Calculated properties

Formula  Space group  Case  Functional  Remark  Result
indium(III) phosphide  F-43m, #216  ordered alloy with Mn substituting for 1 of 8 In atoms, cell formula In7MnP8, SG F-43m, charge 0  r2SCAN meta-GGA  good to about 1 Å³  (V_alloy − V_host) per Mn atom -10.2 Å³
gaseous MoH2Cl3  -  name: trichlorodihydridomolybdenum  binary-encounter-Bethe (BEB) theory on G0W0 levels//ωB97X-D3(BJ)  not checked against measurements  maximum total electron ionization cross section σ_max 16.2 Å²; electron energy at which the ionization cross section peaks 69 eV
diffusion of the interstitial O along the coincidence interface of Si-terminated CoSi2(111) with β-Si3N4(0001)  -  commensurate 4:1 interface supercell, rotated 0°, Si3N4 strained -1.2%/-1.2%  DFT (PBEsol)  the same calculation in r2SCAN missed its lab check; an idealized interface; depends on the coverage, as the cell is narrow  ΔEm ([-101]) 2.58 eV; ΔEm ([1-21]) 2.58 eV; excess migration barrier over bulk for the easiest direction 1.69 eV; migration barrier in the easiest direction minus the bulk's, plus the segregation energy -0.47 eV
atomic H adsorbed on Al-terminated RuAl(100) precovered with 1.9 PF3 per nm²  -  1.07 nm² cell  rev-vdW-DF2  this method missed its lab check on clean surfaces  E_f [reference species: H2(g)] -0.31 eV; weakening of adsorption relative to the clean surface (positive if weaker) -0.12 eV
amorphous In-Zn oxide (In:Zn = 1:2)  -  Zn atom (bonded to 4 O at 1.96 to 2.04 Å) (the higher in coupling of 2 such), defect-free, quenched sample 4  HSE06 on r2SCAN geometries  such values missed their lab check; a learned potential made the glass  ⁶⁷Zn quadrupole coupling constant (C_Q) 18.0 MHz
ordered Hf0.5Zr0.5O2  Pc, #7  H_i–La_Hf center, polar orthorhombic phase, Hf and Zr in alternate (001) planes, charge -2, atom: Hf with 7 O at 2.10 to 2.30 Å and 1 H at 2.15 Å, 2.2 Å from the defect  r2SCAN ΔSCF  such values missed their lab check, which had only other elements; the frozen core may make Hf's shifts 10 to 20% too large  Hf 4f core-level binding energy shift from the defect-free crystal -0.28 eV; initial-state Hf 4f binding-energy shift with respect to the pristine crystal -0.16 eV; final-state term of the Hf 4f CLS (referenced to the defect-free bulk) -0.12 eV
sinoite (disilicon dinitride oxide)  -  point defect P_Si  r2SCAN meta-GGA  this charge state isn't settled  phosphorus Bader net charge at a total defect charge of -5 -0.61 e
reaction in which HF2⁻, accompanied by NH4⁺, splits the Si–N bond of the silicon nitride model fragment Si(NH2)2F-NHSiH3 in an aqueous medium  -  associative route in 1 M pre-associated etchant with 3 extra explicit solvent waters  LC-ωPBE-D3(BJ)/SMD//B3LYP-D4  this method missed its lab check; in ωB97M-V/SMD it lies below a neighboring minimum, so is no barrier from that side  first transition-state free energy referenced to the reactants at infinite separation (silicon–fluorine bond formation, 25 °C) 21.9 kJ mol⁻¹
amorphous In-Ga-Zn-O (In:Ga:Zn = 2:1:1)  -  Zn atom (bonded to 5 O; to 4 O without the defect; 3.54 Å from the defect) at an O vacancy with one H 2.6 Å away (charge -1; as H on metal; the missing O was bonded to 2 In and 2 Zn; the metals nearest to the vacant site are Zn at 1.6 Å, In at 1.9 Å, In at 2.1 Å, Zn at 2.5 Å and Zn at 3.5 Å)  r2SCAN meta-GGA  such values missed their lab check; a learned potential made the glass; metals trap two of the electrons, and in HSE06 such forms are almost never as stable as charge +1  ⁶⁷Zn quadrupole coupling constant (C_Q) 13.0 MHz; asymmetry parameter of the nuclear quadrupole interaction 0.65
a shorted capacitor of polar (Pca21) Hf0.5Zr0.5O2 (001) between Ta-ended TaN(111) electrodes  -  8 cation planes thick, ordered alloy, rock-salt TaN strained to fit the film, abrupt single-domain model, polarization counted from cubic fluorite, with 1/2 N added for each outermost cation at its top interface, polarized away from the top interface  PBEsol with a finer k-mesh on r2SCAN+rVV10 geometries  the same calculation in HSE06 missed its lab check; an electrode reconstructed  n-type Schottky barrier with polarisation pointing away from the interface 0.87 eV; electron Schottky barrier height with polarization pointing toward the interface 1.58 eV; hole barrier Φh at the interface with negative bound polarization charge 3.19 eV; Schottky barrier for holes ΦBp (P toward the contact) 2.48 eV
Ga diffusion along the coincidence interface of Cu(111) with N-terminated TiN(111)  -  matched at 4:3 surface cells, rotated by 30°, TiN strained by -2.4% and -2.4%  r2SCAN meta-GGA  this method missed its lab check; an idealized interface  energy of the segregated solute minus that at its most stable site in bulk Cu 0.02 eV
dissociation of adsorbed HI into adsorbed H and I on Ru(0001) with 11.8 preadsorbed F atoms per nm²  -  1.02 nm² of surface per periodic cell  RPBE//rev-vdW-DF2  the reactant is unbound in this method, so this means little  activation energy from the adsorbed reactant 0.60 eV
clean TiN(100)  -  C atom (bonded to 3 H and C; one of 2 alike) of intact adsorbed acetylacetone (enol), surface coverage 0.86 nm⁻²  r2SCAN ΔSCF on r2SCAN+rVV10 geometries  not checked against measurements; the hole is probably overscreened in this small cell  core-level C 1s binding-energy shift (relative to C bonded to 3 H and C in gaseous Hacac, a mean over 2 such atoms, after adding the adsorbate-free surface's work function) -3.00 eV; final-state (screening) part of the C 1s shift (relative to C bonded to 3 H and C in gaseous Hacac, a mean over 2 such atoms, after adding the adsorbate-free surface's work function) -2.00 eV
amorphous Ga-Zn-O with Ga:Zn = 1:1  -  Zn atom (bonded to 3 O and 1 H; to 4 O without the defect; 1.88 Å from the defect) at an O vacancy holding one H (charge -1; as H on metal; the missing O was bonded to 1 Ga and 2 Zn; nearest metals Ga at 1.7 Å, Zn at 2.0 Å, Zn at 2.3 Å, Zn at 2.8 Å and Ga at 3.6 Å)  r2SCAN meta-GGA  such values missed their lab check; a learned potential made the glass; it may ionize in a larger cell; metals trap two of the electrons  ⁶⁷Zn quadrupole coupling constant (C_Q) -24.9 MHz; asymmetry parameter of the nuclear quadrupole interaction 0.59
V_O–S complex near the a-HfO2/a-In2O3 interface  -  a-HfO2 side of interface 1, d = 0.0 Å  HSE06 hybrid DFT  one site in one model; the defect moves or rebonds away from this site; its depth differs with its charge  net spin moment, q = +6 0.00 μB; distance from the S atom to its nearest bonded neighbor, O, in the +6 charge state 1.488 Å; IAO charge of the S atom, charge state +6 1.87 e
the gas-phase dissociative electron attachment e⁻ + Te(NH2)(OtBu) → Te(NH2) + OtBu⁻  -  -  CCSD(T)//ωB97X-D3(BJ)  not checked against measurements  thermodynamic threshold (T = 0 K) 0.62 eV
the reaction N2H4* → 2 NH2* on Ir(211) precovered with 1.8 CH2CHCH2 per nm²  -  1.09 nm² cell  harmonic transition-state theory on optB88-vdW//rev-vdW-DF2  the same calculation in rev-vdW-DF2 missed its lab check on clean surfaces' barriers  log10(kf/s⁻¹) at 200 °C 12.0; log10(kf/s⁻¹) at 300 °C 12.3; log10(kf/s⁻¹) at 400 °C 12.5; common logarithm of the rate constant of the back reaction in s⁻¹ per site, at 300 °C and unit coverages -10.7
freestanding monolayer 2H-MoS2 with OH2 at the S site  -  -  HSE06 hybrid DFT  -  ground-state charge for electron chemical potential at midgap 0.00 e; upper limit of the stable charge-state range 2 e; most negative thermodynamically stable charge 0.00 e
α-Al2O3(0001) after hydroxylation, with 5.1 OH/nm² in terminal and 5.1 OH/nm² in bridging positions  -  surface Al atom (bonded to 4 O, and to O of the adsorbate; 1.6 Å below the adsorbate-free surface's top heavy atom) beside intact adsorbed acetic acid, surface coverage 0.73 nm⁻²  r2SCAN ΔSCF on r2SCAN+rVV10 geometries  its calibration, in a metal, may not carry over; a bond of the surface opens  Al 2p3/2 core-level binding energy (CLBE, from the surface's pre-adsorption vacuum level, aligned to one measured peak) 80.52 eV
bare NiAl(110)  -  ordered monolayer of C6H6O (R-OH → RO* + ½ H2, R = phenyl)  r2SCAN+rVV10 on rev-vdW-DF2 geometries  not checked against measurements; a small difference, which magnifies errors  differential reaction energy per molecule from 3.46 to 4.33 molecules/nm² (negative = favorable) -1.5 eV
amorphous In-Ga-Zn-O (In:Ga:Zn = 4:1:1)  -  O atom (neighbours Ga at 1.82 Å (which has 4 O), In at 2.08 Å (5 O), In at 2.11 Å (4 O); 2.57 Å from the defect) at an O vacancy (charge 0; the missing O was bonded to 2 In and 1 Ga; nearest metals In at 1.3 Å, In at 1.9 Å, Ga at 2.6 Å, Zn at 3.1 Å and In at 3.9 Å)  HSE06 ΔSCF on r2SCAN geometries  not checked against measurements; a learned potential made the glass  O 1s core-level binding energy shift relative to the O average in the defect-free film -0.06 eV
c-boron phosphide  -  point defect Mo_B, neutral charge state, 1 unpaired electron, defect concentration 1 × 10²⁰ cm⁻³, T = 300 K, RTA  r2SCAN + T-matrix and Boltzmann transport  this method missed its lab check; leaves out scattering by the defect's spin or reorientation; rough, as its electronic state depends on the k-points  cut-off frequency below which phonon modes account for 50% of the lattice heat conduction 5.3 THz; phonon mean free path Λ corresponding to a normalized cumulative thermal conductivity of 50% 93 nm
amorphous Ga-Zn-O with Ga:Zn = 5:1  -  O atom (bonded to 3 Ga; 3.76 Å from the defect) at interstitial H (charge -1; as a hydroxyl; nearest metals Ga at 2.4 Å, Ga at 2.6 Å, Zn at 2.7 Å, Ga at 3.0 Å and Ga at 3.2 Å)  r2SCAN meta-GGA  not checked against measurements; a learned potential made the glass; metals trap two of the electrons; includes a lasting rearrangement of the glass; without the cell's charged background, about 0.2 eV higher per unit of positive charge; with the core hole its sign may differ  O 1s BE shift (initial state only) vs. mean O BE of the defect-free film -0.41 eV; O 1s binding energy shift in the initial-state approximation, relative to the same atom without the defect -0.05 eV
HfO2 on SiO2/Si(001)  -  Hf atom (bonded to 5 O at 1.92 to 2.40 Å; 2.3 Å from the defect's centre; 0.6 Å into the amorphous SiO2 from the SiO2/HfO2 interface nearest the channel's lower face) at an O vacancy (charge +2; 2.6 Å into the amorphous SiO2 from the SiO2/HfO2 interface nearest the channel's lower face) in a stack  HSE06 hybrid DFT  one small model of the interface; includes a wider rearrangement of the stack; atoms move off their sites  Hf IAO charge (ground state) 1.66 e
gas-phase oxygen transfer Rh(acac)(cod) + N2O → RhO(acac)(cod) + N2  -  acac: acetylacetonate, cod: 1,5-cyclooctadiene  transition-state theory with Eckart tunneling on ωB97M-V//ωB97X-D3(BJ)  this method missed its lab check on rates; needs a change of spin, so may be far slower; a far lower saddle may exist  base-10 logarithm of the probability of reaction per collision on the triplet surface at 100 °C in the high-pressure limit -27.0; base-10 logarithm of the probability of reaction per collision on the triplet surface at 200 °C in the high-pressure limit -22.1; base-10 logarithm of the probability of reaction per collision on the triplet surface at 300 °C in the high-pressure limit -18.8; base-10 logarithm of the probability of reaction per collision on the triplet surface at 400 °C in the high-pressure limit -16.5
2H-WS2 (P63/mmc) with Sn on 4.17% of the W sites (7.7×10²⁰ cm⁻³)  -  bulk layered crystal, periodic array of neutral dopants, at the undoped r2SCAN+rVV10 lattice, no spin-orbit coupling  TASK on r2SCAN+rVV10 geometries  not checked against measurements; its carriers are neither clearly free nor bound  doping shift of the fourth-lowest component of the split conduction band edge 0.174 eV; percentage spectral weight of the fourth-lowest split CBM level 22 %; shift on doping of the fifth-lowest level into which the conduction band edge splits 0.328 eV; spectral weight of the fifth-lowest level into which the conduction band edge splits 8 %
rhombohedral LaAlO3  R-3c  Re on Al's site, with the pure elements as reservoirs  rev-vdW-DF2 with HSE06 band edges  not checked against measurements  formation energy ΔEf with the Fermi level at the center of the bandgap 5.97 eV; energetically most favorable charge state, Fermi level halfway between VBM and CBM 1 e
MoI4···N2H4 precursor complex on the gas-phase protolysis pathway to Mo(NH2NH)I3 + HI  -  2S+1 = 3  ωB97M-V//ωB97X-D3(BJ)  not checked against measurements  enthalpy change from the free reactants at 298 K -114.1 kJ mol⁻¹
loss of one H atom from adsorbed CH3CHCH2 to the Si/Ti-terminated Ti5Si3(0001) surface, leaving CH3CCH2* and H*  -  -  optB88-vdW//rev-vdW-DF2  not checked against measurements; the program warned about an electronic state  ΔEr (each adsorbed species calculated separately) -1.12 eV
the aqueous oxidation of the Si-Ge bond of Si(OH)3-GeH3 (a cluster model of SiGe) by H2O2 with F⁻  -  3 further explicit waters, etchant at 1 mol/L, its parts already together, multistep oxidation  r2SCAN-D4/SMD//B3LYP-D4  this method missed its lab check  Gibbs free energy of the reactant complex relative to the separated reactants at 25 °C -3.7 kJ mol⁻¹; first transition-state free energy referenced to the reactants at infinite separation (silicon–fluorine bond formation, 25 °C) 29.4 kJ mol⁻¹; relative Gibbs energy of intermediate 1 (adduct, 25 °C, separated reactants = 0) 17.2 kJ mol⁻¹; Gibbs free energy change ΔG on going from the separated reactants to the second TS (Si–Ge scission) at 25 °C 26.4 kJ mol⁻¹; ΔG(separated reactants → Int2) at 25 °C, with the bond cleaved and a new substituent on the central atom -9.1 kJ mol⁻¹; Gibbs energy of the third transition state relative to the separated reactants (Ge-O forms, O-O breaks and H transfer, 25 °C) 12.3 kJ/mol
α-cristobalite SiO2(101) with 4.9 single silanols per nm²  -  reaction O-InMe2* + H2Se → O-InMe(SeH)* + CH4 (co-reactant's ligand exchange; following O-H* + InMe3 → O-InMe2* + CH4; the grafted In is bonded to one O and one OH of the surface), 1.63 nm² cell  r2SCAN+rVV10  -  highest occupied orbital energy E_HOMO of the unreacted slab (vacuum level at zero) -6.59 eV; position of the initial slab's lowest empty electronic state relative to E_vac -1.40 eV; change in outward electric dipole moment per cell on forming the activated complex from the unreacted surface -0.05 e Å
the reaction cyclo[CH(O)CHCHCH2CHCH]* + O* → cyclo[CH(O)CHCHCHCHCH]* + OH* on Rh(100)  -  -  harmonic transition-state theory on rev-vdW-DF2  this method missed its lab check on barriers  log10 of the forward reaction rate per site in s⁻¹ at unit coverages and 200 °C 3.3; log10 of the forward reaction rate per site in s⁻¹ at unit coverages and 300 °C 5.0; log10 of the forward reaction rate per site in s⁻¹ at unit coverages and 400 °C 6.1